Crystal  Case  Functional  Remark  Result
subsurface interstitial C under the Si/Ti-terminated TiSi(210) surface  axes b < c < a, 1.0 C atoms/nm², most stable site 2.15 to 4.3 Å deep  rev-vdW-DF2  -  height of C above the clean surface's top atoms -4.31 Å; distance from C to the nearest Si 1.93 Å; distance from C to the nearest Ti 2.03 Å; Bader charge of C -2.13 e
subsurface interstitial C under the TiN(100) surface  1.4 C atoms/nm², most stable site 2.15 to 4.3 Å deep  rev-vdW-DF2  a host atom moved far off its site  height of C above the clean surface's top atoms -2.08 Å; distance from C to the nearest N 1.38 Å; distance from C to the nearest Ti 2.13 Å; Bader charge of C -0.80 e